First-principles data

When a Zr–S defect pair (ZrSi–SO) in α-quartz SiO2 (charge +1, spin 1/2, about C1 symmetry, nucleus: O with 2 Si at 1.60 to 1.62 Å, 3.05 Å from the atom with the most spin, the lower in isotropic coupling's size of 2 such) is calculated with r2SCAN on HSE06 geometries (remark: in a test radical the isotropic part was over 25% off the all-electron value), the isotropic ¹⁷O hyperfine constant A_iso is -2.96 MHz and the ¹⁷O anisotropic hfi parameter (A∥ − a)/2 is -2.78 MHz.
We ran harmonic transition-state theory on optB88-vdW//rev-vdW-DF2 on the formation of atomic silicon and hexafluoroacetylacetonate from SiOC(CF3)(CHC(CF3)(O)) on Ir(100) (all species adsorbed) (hfac: hexafluoroacetylacetonate) (remark: the same calculation in rev-vdW-DF2 missed its lab check on barriers) and found that its log₁₀ of the forward rate constant k_f (s⁻¹) at 200 °C is 8.9, its log₁₀ of the forward rate constant k_f (s⁻¹) at 300 °C is 9.7, its log₁₀ of the forward rate constant k_f (s⁻¹) at 400 °C is 10.2 and its log10 of the reverse rate constant in s⁻¹ at 300 °C, per site at unit coverages is 5.1.
We ran RPBE//rev-vdW-DF2 on SiH2I adsorbed on Ni-terminated δ-Ni2Si(100) (axes b < a < c) precovered with 2.9 PF3 per nm² (1.05 nm² cell) (remark: the same calculation in rev-vdW-DF2 missed its lab check on clean surfaces; the layer rearranges into a higher form than its reference, and a lower one may exist) and found that its energy of formation from SiH4(g), HI(g) and H2(g) is -1.41 eV.
We ran collision-limit rate theory on ωB97M-V//ωB97X-D3(BJ) on the gas-phase ligand exchange NiH(tmeda)Cl + SiH4 → NiH2(tmeda) + SiH3Cl (tmeda: tetramethylethylenediamine) (remark: not checked against measurements; no saddle was found, and the real rate may be far lower; a ground state's spin is unsure; needs a change of spin, so may be far slower; a second search found a slower path, over a saddle) and found that its log10 of an upper bound on the reaction probability per collision (100 °C, triplet path, high-pressure limit) is -9.0, its log10 of an upper bound on the reaction probability per collision (200 °C, triplet path, high-pressure limit) is -7.1, its log10 of an upper bound on the reaction probability per collision (300 °C, triplet path, high-pressure limit) is -5.9 and its log10 of an upper bound on the reaction probability per collision (400 °C, triplet path, high-pressure limit) is -5.1.
We ran r2SCAN-D4//ωB97X-D3(BJ) on the gas-phase oxidative addition IrCl(CO)2 + CH3OH → IrH(CH3O)Cl(CO)2 (remark: the same calculation in ωB97M-V missed its lab check on transition metals' reaction enthalpies) and found that its 298 K reaction enthalpy is -49.5 kJ/mol.
When a 3-atom Nb cluster on W(110), with half a layer of O in threefold hollows (2×1) (lowest form found, including any reaction with the surface) is calculated with r2SCAN+rVV10 (remark: this method missed its lab check; it reacts with the surface, and a lower structure may well be missing), the energy released per atom when isolated adatoms aggregate into the cluster (positive if exothermic) is 1.14 eV, the excess energy per atom relative to the bulk metal is 0.06 eV and the mean adsorption energy per atom relative to free atoms (positive = exothermic) is 6.70 eV.
When Sb on C's site in Ta2AlC (P63/mmc) is calculated with optB86b-vdW on r2SCAN geometries (remark: not checked against measurements), the solution energy of Sb relative to bulk Sb and diamond is 8.73 eV.
When a Ge monovacancy in the vicinity of the Si0.75Ge0.25(110)/SiO2 interface with Si0.75Ge0.25 epitaxially strained to Si (4.8 Å from interface 1 on the Si0.75Ge0.25 side, at a site with 1 Ge and 3 Si nearest neighbours) is calculated with r2SCAN meta-GGA (remark: one site in one model; a nearby site is lower; a lower state of another sort isn't counted; the carrier is trapped on other atoms nearby; the same calculation in HSE06 missed its lab check), the disproportionation energy U_eff for 2 D^q → D^(q+1) + D^(q−1), q = 0 is 0.64 eV and the disproportionation energy U_eff for 2 D^q → D^(q+1) + D^(q−1), q = -1 is 0.15 eV.
We ran optB88-vdW on rev-vdW-DF2 geometries on an ordered monolayer of the phosphonic acid C8H19O3P (R-PO(OH)2 → RPO3H* + ½ H2, R = octyl) on pristine NiAl(110) (remark: not checked against measurements; a small difference, which magnifies errors) and found that its ΔE per added molecule (3.46 → 4.33 molecules/nm², ΔE < 0 favorable) is -3.9 eV.
When the reaction Ge-Se + H2 → Ge-H + H-Se of one molecule with one Ge-Se bond in amorphous GeSe2 (at one 2.4 Å bond picked for a low product, with the attacked Ge bonded to 4 Se, and the leaving Se to 2 Ge at an angle of 79° to the bond, before the molecule comes) is calculated with r2SCAN+rVV10 (remark: a learned potential made the glass), the atoms-in-molecules (AIM) charge on the Ge undergoing attack is 0.99 e and the net atomic charge of the leaving Se from Bader analysis is -0.50 e.
We ran LAK ΔSCF on r2SCAN geometries on an In atom (with a share of the trapped electrons; neighbours O at 2.08, 2.18, 2.24 and 2.50 Å; nearest metal In at 2.88 Å; 1.33 Å from the defect) at an O vacancy (charge 0; the missing O was bonded to 3 In; nearest metals In at 1.3 Å, In at 1.7 Å, In at 3.4 Å, Zn at 3.5 Å and In at 3.5 Å) in amorphous InZnO_x (In/Zn = 2/1) (remark: not checked against measurements; a learned potential made the glass; the structure isn't a minimum in HSE06; it may ionize in a larger cell; includes a lasting rearrangement of the glass) and found that its In 3d core-level shift (CLS) from the mean In binding energy in the pristine film is -0.85 eV.
We ran ωB97M-V//ωB97X-D3(BJ) on the gas-phase dissociation CoCp(CO)(NCMe)⁺ → Co(CO)(NCMe)⁺ + Cp (NCMe: acetonitrile) (remark: not checked against measurements; the double hybrid and the other functionals disagree) and found that its dissociation energy D_0 is 2.68 eV.
We ran r2SCAN meta-GGA on a Ga atom (bonded to 4 O; 2.92 Å from the defect) at interstitial H (charge -1; as a hydroxyl; nearest metals Zn at 2.2 Å, Zn at 2.5 Å, Ga at 2.5 Å, Ga at 2.7 Å and Ga at 2.7 Å) in amorphous GaZnO_x (Ga/Zn = 2/1) (remark: not checked against measurements; a learned potential made the glass; the structure isn't a minimum in HSE06; metals trap two of the electrons; includes a lasting rearrangement of the glass; without the cell's charged background, about 0.2 eV higher per unit of positive charge; with the core hole its sign may differ) and found that its initial-state ΔBE(Ga 1s) vs. the Ga mean in the defect-free film is -0.51 eV and its initial-state Ga 1s core-level binding energy shift relative to the same atom in the defect-free structure is -0.20 eV.
When the reaction ZrCp2Cl2* + H* → ZrCpCl2* + CpH* on Si-terminated ZrSi2(021) (axes c < a < b) is calculated with RPBE//rev-vdW-DF2 (remark: the barrier may be far too high, as the path may not begin at the reactant's lowest pose; DFT didn't follow the whole path), the activation barrier with respect to the separately adsorbed reactants is 1.62 eV.
We ran PBEsol on rescaled r2SCAN geometries on the Al_Ru + O_i defect complex in Ru (P63/mmc, no. 194) (96-atom host supercell) (remark: not checked against measurements) and found that its maximum binding energy among the configurations examined (attraction positive) is 1.206 eV.
When isolated Ga atom on substrate-free 1H-WS2 single layer with a same-side S vacancy pair on nearest-neighbour sites of the upper face (at its adsorption site for approach from above) is calculated with r2SCAN+rVV10 (remark: this method missed its lab check), the z − z_mid, with z_mid the mid-plane of the sheet is 2.54 Å.
When the gas-phase ligand transfer Cu(acac)2 + SiCl4 -> Cu(acac)Cl + SiCl3OC(CH3)(CHC(CH3)(O)) (acac: acetylacetonate) is calculated with r2SCAN-D4//ωB97X-D3(BJ) (remark: not checked against measurements), the 298 K reaction enthalpy is 38.5 kJ/mol.
We ran transition-state theory on PBEsol on one Ti adatom at the triangular-microfaceted B step of the Hf(0001) surface (remark: the same calculation in r2SCAN+rVV10 missed its lab check on barriers; functionals disagree on its spin) and found that its downhill hop rate across the step edge, per path, 25 °C is 1e-08 s⁻¹, its downhill hop rate across the step edge, per path, 100 °C is 0.00011 s⁻¹, its downhill hop rate across the step edge, per path, 250 °C is 4.9 s⁻¹ and its downhill hop rate across the step edge, per path, 400 °C is 1800 s⁻¹.
We ran r2SCAN + Kubo-Greenwood on PBEsol geometries on randomly placed Al vacancies in Ni3Al (Pm-3m) (5.8 per 100 lattice sites, or 23% of the Al sites, begun with parallel moments, atoms at rest, averaged over directions, two spin channels in parallel) (remark: spin mixing could raise it; spin-orbit coupling, which is left out, would probably raise it; any ferromagnetism of this host is weak, and may not be real; this functional tends to overestimate metals' moments) and found that its ρ_res is 29.4 uOhm cm and its specific residual resistivity of the defects ρ_0/c is 5.1 μΩ cm per % of sites.
When the aqueous reaction in which HF breaks the Sn-O bond of the Sn(CH3)2(OH)-OSn(OH)2CH3 cluster (a model for a tin-oxo metal oxide resist) (1 M etchant, 3 more waters treated explicitly, bond from the metal to the incoming group forms first) is calculated with ωB97M-V/SMD//B3LYP-D4 (remark: this method missed its lab check; no saddle was found, so a constrained structure stands in for it; includes the metal's uptake of water; the metal may hold too few waters; forms with a further bridge, which can be much lower, were left out), the Gibbs energy of the third transition state relative to the separated reactants (Sn-O forms and Sn-O breaks, 25 °C) is -10.5 kJ/mol.
We ran r2SCAN meta-GGA on NbN (Fm-3m, no. 225) (relaxed [111] tensile loading at a fixed hydrostatic pressure of 8 GPa, with the pressurized crystal as the stress and strain reference) (remark: in r2SCAN the structure is unstable, or nearly so, even before it's strained) and found that its strain enthalpy at 1% tensile strain is 0.6 meV atom⁻¹, its strain enthalpy at 2.5% tensile strain is 3.8 meV atom⁻¹, its strain enthalpy at 5% tensile strain is 16.0 meV atom⁻¹, its strain enthalpy at 7.5% tensile strain is 36.1 meV atom⁻¹, its strain enthalpy at 10% tensile strain is 62.3 meV atom⁻¹ and its strain enthalpy at 10.6% tensile strain is 69.6 meV atom⁻¹.
When a Zr–In defect pair (ZrHf–InHf) in baddeleyite-type HfO2 (charge +1, spin 1, about C1 symmetry, nucleus: O with 3 Hf at 2.10 to 2.15 Å and 1 O at 2.32 Å, 5.05 Å from the atom with the most spin) is calculated with r2SCAN on HSE06 geometries (remark: in a test radical the isotropic part was over 25% off the all-electron value), the isotropic ¹⁷O hyperfine constant A_iso is -30.8 MHz and the ¹⁷O anisotropic hfi parameter (A∥ − a)/2 is -26.2 MHz.
When the aqueous cleavage of the Al-N bond of Al(OH)F(H2O)-NHAl(OH)2(H2O) (a cluster model of AlN) by HF (3 further explicit waters, etchant at 1 mol/L, a path on which the metal first binds the new group) is calculated with PBE0-D3(BJ)/SMD//B3LYP-D4 (remark: this method missed its lab check; includes the metal's uptake of water; the metal may hold too few waters; forms with a further bridge, which can be much lower, were left out), the ΔG(separated reactants → reactant complex) at 25 °C is -24.3 kJ/mol, the G_rel of the 1st TS (forming Al–F bond, 25 °C, zero at separated reactants) is 15.6 kJ/mol, the Gibbs free energy of the intermediate (bond intact, new non-water ligand on the metal) relative to the separated reactants at 25 °C is -48.2 kJ/mol, the Gibbs free energy of TS2 (Al–N bond cleavage) relative to the separated reactants at 25 °C is 6.4 kJ/mol and the relative free energy of the product complex (PC) at 25 °C, with the sum of the isolated reactants set to zero is -75.2 kJ/mol.
We ran r2SCAN meta-GGA on an ordered alloy with Nb substituting for 1 of 16 Mo atoms in Mo (Im-3m, no. 229) (Mo15Nb cell in Pm-3m, no net charge, uniaxial-stress tension in [100], other stress components zero) and found that its volumetric strain at a tensile strain of 1% is 0.5 %, its volumetric strain at a tensile strain of 2.5% is 1.2 %, its volumetric strain at a tensile strain of 5% is 2.5 %, its volumetric strain at a tensile strain of 7.5% is 3.7 %, its volumetric strain at a tensile strain of 10% is 4.7 % and its volumetric strain at a tensile strain of 12.5% is 5.4 %.
When an O atom (of a hydroxyl; neighbours Zn at 2.01 Å (which has 4 O), Zn at 2.01 Å (4 O), Ga at 2.03 Å (5 O); H at 0.997 Å; 1.0 Å from the defect) at interstitial H (charge +1; as a hydroxyl; nearest metals Zn at 2.3 Å, Zn at 2.4 Å, Ga at 2.5 Å, Zn at 2.6 Å and Ga at 2.7 Å) in amorphous oxide with a metal composition of In:Ga:Zn = 1:3:6 is calculated with LAK on r2SCAN geometries (remark: such values missed their lab check; a learned potential made the glass), the electric quadrupole coupling constant C_Q of the O-17 nucleus is -4.50 MHz and the η_Q is 0.40.
When a Pd-for-Bi substitution (PdBi) in rhombohedral Bi2Se3 (optimal growth conditions for doping, Pd at -0.55 eV and Bi at -0.78 eV on a chemical-potential scale where the pure elements are 0) is calculated with r2SCAN+rVV10 with HSE06 band edges (remark: not checked against measurements), the defect formation energy at the valence band maximum (q = +1) is 0.88 eV, the defect formation energy at the valence band maximum (q = 0) is 1.19 eV, the defect formation energy at the valence band maximum (q = -1) is 1.71 eV, the defect formation energy at the valence band maximum (q = -2) is 2.68 eV, the defect formation energy at the valence band maximum (q = -3) is 3.52 eV and the formation energy with the Fermi level at midgap is 1.19 eV.
We ran r2SCAN-D4//ωB97X-D3(BJ) on the reactant complex of the gas-phase ligand exchange V(N(CH3)2)4 + AlCl3 → V(N(CH3)2)3Cl + Al(N(CH3)2)Cl2 (spin doublet) (remark: not checked against measurements) and found that its H_rel (298 K, separated reactants as zero) is -170.5 kJ/mol.
We ran GGA-PBEsol on the band of the Si-H stretch of SiH bonded to three Si (3 modes per cell) beside the reacting site before the step SiHCl3(g) → SiCl3* + H* (at two bonded surface atoms (bare Si and bare Si)) on otherwise H-terminated Si(110) (lateral cell size 1.3 nm²) (remark: not checked against measurements) and found that its IR intensity per cell with the field normal to the surface is 25 km/mol.
When a Zn atom (bonded to 5 O; to 4 O without the defect; 2.35 Å from the defect) at interstitial H (charge -1; as a hydroxyl; nearest metals Zn at 2.3 Å, Zn at 2.3 Å, Zn at 2.4 Å, Zn at 2.4 Å and Zn at 2.5 Å) in amorphous Ga-Zn oxide (Ga:Zn = 1:5) is calculated with LAK on r2SCAN geometries (remark: such values missed their lab check; a learned potential made the glass; it may ionize in a larger cell; metals trap two of the electrons, and in HSE06 such forms are almost never as stable as charge +1; includes a lasting rearrangement of the glass), the C_Q (e²qQ/h) of ⁶⁷Zn is 12.5 MHz.
We ran r2SCAN meta-GGA on an O atom (bonded to 2 In and 2 Zn; 3.38 Å from the defect) at an O vacancy with one H 2.3 Å away (charge -1; as H on metal; the missing O was bonded to 1 In and 3 Zn; the metals nearest to the vacant site are In at 1.5 Å, Zn at 1.7 Å, Zn at 1.9 Å, Zn at 2.4 Å and Zn at 3.4 Å) in amorphous InZnO_x (In/Zn = 1/1) (remark: such values missed their lab check; a learned potential made the glass; it may ionize in a larger cell; metals trap two of the electrons, and in HSE06 such forms are almost never as stable as charge +1) and found that its electric quadrupole coupling constant C_Q of the O-17 nucleus is 2.76 MHz and its η_Q is 0.39.
We ran rev-vdW-DF2 on the reaction of adsorbed SiCH3 with adsorbed H to give adsorbed CH4 and adsorbed Si on the (110) surface of CoSi2 terminated by both Co and Si and found that its stretched C-Si bond length in the TS geometry (bond breaking) is 2.11 Å, its C-H bond length in the transition state (forming bond) is 1.46 Å, its magnitude of the imaginary frequency at the transition state in the rigid-slab approximation is 1248 1/cm, its Bader charge on the adsorbate in the transition state (net) is 0.23 e and its zero-point energy correction to the forward activation energy is -0.07 eV.
When one F atom on free-standing monolayer h-BN with a four-atom hole (one N and its three neighbours) is calculated with rev-vdW-DF2 on r2SCAN+rVV10 geometries (remark: r2SCAN+rVV10 missed the one such barrier measured; bonds of the sheet break open; a lower site may be missing; only between two bound sites, not for getting free; leaving the opening costs more; partly strain, at r2SCAN+rVV10's lattice constant), the penetration barrier through the sheet from the landing site is 0.64 eV.